{"formula": "K3UTe4", "sg": "P2/c, #13", "xc": "r²SCAN+rVV10", "number of 3p electrons per potassium atom in filled states": 6.0, "barycentre of the filled part of the K 3p band referenced to the valence band edge E_v [eV]": -13.28, "number of 6d electrons per uranium atom in filled states": 2.6, "number of 5f electrons per uranium atom in filled states": 2.9, "barycentre of the filled part of the U 5f band referenced to the valence band edge E_v [eV]": -0.51, "number of 5s electrons per tellurium atom in filled states": 1.7}
{"formula": "Cs2RbGa9", "sg": "I-4m2, #119", "xc": "DFT (r2SCAN)", "number of 5p electrons per cesium atom in filled states": 5.9, "barycentre of the filled part of the Cs 5p band referenced to the valence band edge E_v [eV]": -9.93, "number of 4p electrons per rubidium atom in filled states": 6.0, "barycentre of the filled part of the Rb 4p band referenced to the valence band edge E_v [eV]": -12.85, "number of 4s electrons per gallium atom in filled states": 1.1, "barycentre of the filled part of the Ga 4s band referenced to the valence band edge E_v [eV]": -6.12}
{"formula": "C4H12O6P2", "sg": "P-1", "xc": "r²SCAN+rVV10", "number of 2p electrons per carbon atom in filled states": 3.3, "barycentre of the filled part of the C 2p band referenced to the valence band edge E_v [eV]": -3.03, "number of 1s electrons per hydrogen atom in filled states": 0.6, "barycentre of the filled part of the H 1s band referenced to the valence band edge E_v [eV]": -4.26, "number of 3p electrons per phosphorus atom in filled states": 1.3, "barycentre of the filled part of the P 3p band referenced to the valence band edge E_v [eV]": -4.95}
{"formula": "CaZr4Rh5", "sg": "P4/mmm", "xc": "DFT (r2SCAN)", "number of 4d electrons per zirconium atom in filled states": 2.9, "DOS-weighted average of E − E_F over occupied Zr 4d states [eV]": -3.10, "number of 4d electrons per rhodium atom in filled states": 8.4, "DOS-weighted average of E − E_F over occupied Rh 4d states [eV]": -3.02}
{"formula": "CaInNpCl6", "sg": "P-31c, #163", "xc": "r²SCAN+U", "number of 3p electrons per chlorine atom in filled states": 5.5, "barycentre of the filled part of the Cl 3p band referenced to the valence band edge E_v [eV]": -3.10}
{"formula": "NdCo12B6", "sg": "R-3m", "xc": "DFT (r2SCAN)", "number of 5d electrons per neodymium atom in filled states": 2.2, "DOS-weighted average of E − E_F over occupied Nd 5d states [eV]": -2.98, "number of 3d electrons per cobalt atom in filled states": 7.8, "DOS-weighted average of E − E_F over occupied Co 3d states [eV]": -2.30, "number of 2p electrons per boron atom in filled states": 2.7, "DOS-weighted average of E − E_F over occupied B 2p states [eV]": -4.35}
{"formula": "Ca3B2N4", "sg": "Immm", "xc": "DFT (r2SCAN)", "number of 2p electrons per boron atom in filled states": 1.5, "barycentre of the filled part of the B 2p band referenced to the valence band edge E_v [eV]": -3.80, "number of 2p electrons per nitrogen atom in filled states": 4.4, "barycentre of the filled part of the N 2p band referenced to the valence band edge E_v [eV]": -2.80}
{"formula": "Si2Te3", "sg": "P-31m", "xc": "r²SCAN+rVV10", "number of 3p electrons per silicon atom in filled states": 2.5, "number of 5s electrons per tellurium atom in filled states": 1.8, "DOS-weighted average of E − E_F over occupied Te 5s states [eV]": -11.35, "number of 5p electrons per tellurium atom in filled states": 4.1, "DOS-weighted average of E − E_F over occupied Te 5p states [eV]": -3.07}
{"formula": "NH4Au(SCN)2", "sg": "C2/c, #15", "xc": "r²SCAN+rVV10", "number of 1s electrons per hydrogen atom in filled states": 0.5, "barycentre of the filled part of the H 1s band referenced to the valence band edge E_v [eV]": -8.92, "number of 3p electrons per sulfur atom in filled states": 4.2, "barycentre of the filled part of the S 3p band referenced to the valence band edge E_v [eV]": -3.65}
{"formula": "Mg4Rh2GeSi", "sg": "P-6m2, #187", "xc": "DFT (r2SCAN)", "number of 4d electrons per rhodium atom in filled states": 8.7, "DOS-weighted average of E − E_F over occupied Rh 4d states [eV]": -2.78, "number of 4s electrons per germanium atom in filled states": 1.6, "DOS-weighted average of E − E_F over occupied Ge 4s states [eV]": -9.13, "number of 4p electrons per germanium atom in filled states": 3.5, "DOS-weighted average of E − E_F over occupied Ge 4p states [eV]": -3.32}
{"formula": "C24H18Cl2N2PdS2", "sg": "P-1, #2", "xc": "r²SCAN+rVV10", "number of 2p electrons per carbon atom in filled states": 2.8, "barycentre of the filled part of the C 2p band referenced to the valence band edge E_v [eV]": -5.52, "number of 3p electrons per sulfur atom in filled states": 3.7, "barycentre of the filled part of the S 3p band referenced to the valence band edge E_v [eV]": -5.08, "number of 3p electrons per chlorine atom in filled states": 5.6, "barycentre of the filled part of the Cl 3p band referenced to the valence band edge E_v [eV]": -2.69}
{"formula": "Co2PdPt6", "sg": "C2/m, #12", "xc": "DFT (r2SCAN)", "number of 3d electrons per cobalt atom in filled states": 7.6, "DOS-weighted average of E − E_F over occupied Co 3d states [eV]": -2.69, "number of 4d electrons per palladium atom in filled states": 9.3, "DOS-weighted average of E − E_F over occupied Pd 4d states [eV]": -3.10, "number of 5d electrons per platinum atom in filled states": 9.0, "DOS-weighted average of E − E_F over occupied Pt 5d states [eV]": -3.49}